{"compound": "VNi5", "space_group": "C2/m", "method": "PET-OMat-S (machine-learned potential)", "remark": "without LO-TO splitting", "highest Γ-point phonon frequency [1/cm]": 275}
{"compound": "Cu2GaBS4", "space_group": "I-4", "method": "PET-OMAD-S (machine-learned potential)", "remark": "without LO-TO splitting", "highest Γ-point phonon frequency [1/cm]": 610}
{"compound": "InGaSe2", "space_group": "P3m1", "system": "at a pressure of 2 GPa", "method": "DFT-LDA", "remark": "without LO-TO splitting", "highest Γ-point phonon frequency [1/cm]": 282}
{"compound": "Sc5Co4Ni", "space_group": "P4/mmm", "system": "under uniaxial strain of +2.4% in the [100] direction, other dimensions fixed", "method": "r2SCAN meta-GGA", "remark": "without LO-TO splitting", "highest Γ-point phonon frequency [1/cm]": 300}
{"compound": "rutile tin dioxide", "space_group": "P42/mnm", "system": "sheared by +2.4% between the [001] and [110] axes", "method": "HISS", "remark": "without LO-TO splitting", "highest Γ-point phonon frequency [1/cm]": 815, "measured": "unstrained SnO2 (rutile, P42/mnm): highest zone-centre phonon 777 cm⁻¹ (single crystal, B2g mode)"}
{"compound": "Pb2SeTe", "space_group": "P4/nmm", "system": "under biaxial strain of +2.4% in the (001) plane, other dimensions fixed", "method": "r2SCAN meta-GGA", "remark": "without LO-TO splitting", "highest Γ-point phonon frequency [1/cm]": 124}
{"compound": "InAl3P2As2", "space_group": "R3m", "system": "at 4 GPa", "method": "r2SCAN meta-GGA", "remark": "without LO-TO splitting", "highest Γ-point phonon frequency [1/cm]": 478}
{"compound": "Pb5Sb2OTe", "space_group": "P4/mmm", "method": "r2SCAN meta-GGA", "remark": "without LO-TO splitting", "highest Γ-point phonon frequency [1/cm]": 154}
{"compound": "SrPd2Ga3", "space_group": "P6/mmm", "method": "PET-OMat-S (machine-learned potential)", "remark": "without LO-TO splitting", "highest Γ-point phonon frequency [1/cm]": 212}
{"compound": "CaHN", "space_group": "Pnma", "system": "at the lattice parameters of SrHN", "method": "r2SCAN meta-GGA", "remark": "without LO-TO splitting", "highest Γ-point phonon frequency [1/cm]": 3311}
{"compound": "Pt3Cd", "space_group": "Pm-3m", "system": "at the lattice parameters of Pt3In", "method": "DFT (PBEsol)", "remark": "without LO-TO splitting", "highest Γ-point phonon frequency [1/cm]": 191}
{"compound": "CuAl", "space_group": "Pm-3m", "system": "under biaxial strain of +0.8% in the (001) plane", "method": "EAM (force field)", "remark": "without LO-TO splitting", "highest Γ-point phonon frequency [1/cm]": 392}
{"compound": "InB3Sb2As2", "space_group": "Cm", "method": "PET-OMAD-S (machine-learned potential)", "remark": "without LO-TO splitting", "highest Γ-point phonon frequency [1/cm]": 617}
{"compound": "HfTiNbN3", "space_group": "I4mm", "method": "MACE-MPA-0 (machine-learned potential)", "remark": "without LO-TO splitting", "highest Γ-point phonon frequency [1/cm]": 564}
{"compound": "SiSSe", "space_group": "Ima2", "system": "under biaxial strain of +1% in the (010) plane", "method": "rVV10", "remark": "doubtful: it relaxed to a cell whose proportions differ from the given one's by over 8%; without LO-TO splitting", "highest Γ-point phonon frequency [1/cm]": 543}
{"compound": "WAl", "space_group": "P4/nmm", "method": "DFT-LDA", "remark": "without LO-TO splitting", "highest Γ-point phonon frequency [1/cm]": 369}